As$_2$BaFe$_2$ [I4/mmm] by r²SCAN -> volumetric mass density 6.15 g/cm^3, formation energy ΔE$_{cp}$ relative to the most competing phases -90 meV atom⁻¹, E$_{coh}$ 4.11 eV per atom, DOS at E$_F$ 0.09 per eV per atom
Ca$_2$O$_5$U [P2$_1$/c] by PBEsol -> volumetric mass density 5.76 g/cm^3, formation energy ΔE$_{cp}$ relative to the most competing phases 31 meV atom⁻¹ [observed: density 5.55 g/cm³ (294.65 K)]
ZnPt3O7 [R-3] by r²SCAN -> volumetric mass density 9.60 g/cm^3, formation energy ΔE$_{cp}$ relative to the most competing phases 44 meV atom⁻¹, E$_{coh}$ 4.26 eV per atom
Cd$_{15}$Nd$_4$S$_{21}$ [Cm] by r²SCAN -> volumetric mass density 4.63 g/cm^3, formation energy ΔE$_{cp}$ relative to the most competing phases 29 meV atom⁻¹
TeTm [Fm$\bar{3}$m] by r²SCAN+rVV10 -> volumetric mass density 9.01 g/cm^3, formation energy ΔE$_{cp}$ relative to the most competing phases 42 meV atom⁻¹, DOS at E$_F$ 0.52 per eV per atom
Ba$_4$Ir$_6$O$_{19}$ [I23] by r²SCAN -> volumetric mass density 7.94 g/cm^3, formation energy ΔE$_{cp}$ relative to the most competing phases -9 meV atom⁻¹, E$_{coh}$ 5.19 eV per atom, DOS at E$_F$ 0.28 per eV per atom
eta-OPd$_2$Zr$_4$ by PBEsol -> volumetric mass density 8.31 g/cm^3, formation energy ΔE$_{cp}$ relative to the most competing phases 4 meV atom⁻¹, DOS at E$_F$ 1.10 per eV per atom
Y3MgN [Pm-3m] by r²SCAN -> volumetric mass density 4.36 g/cm^3, formation energy ΔE$_{cp}$ relative to the most competing phases 2 meV atom⁻¹, E$_{coh}$ 4.60 eV per atom, DOS at E$_F$ 0.78 per eV per atom
MgMoO$_6$PbSr [I$\bar{4}$] by r²SCAN -> volumetric mass density 6.83 g/cm^3, formation energy ΔE$_{cp}$ relative to the most competing phases 64 meV atom⁻¹, E$_{coh}$ 5.33 eV per atom
Al$_4$Ga$_3$Zn [P4/mmm] by r²SCAN -> volumetric mass density 4.90 g/cm^3, formation energy ΔE$_{cp}$ relative to the most competing phases 85 meV atom⁻¹, E$_{coh}$ 2.96 eV per atom, DOS at E$_F$ 0.37 per eV per atom
BaSn$_3$ [P6$_3$/mmc] by r²SCAN -> volumetric mass density 6.34 g/cm^3, E$_{coh}$ 3.45 eV per atom, DOS at E$_F$ 0.403 per eV per atom
MgNi$_2$O$_4$ [P2/m] by r²SCAN+U -> volumetric mass density 4.89 g/cm^3, formation energy ΔE$_{cp}$ relative to the most competing phases 15 meV atom⁻¹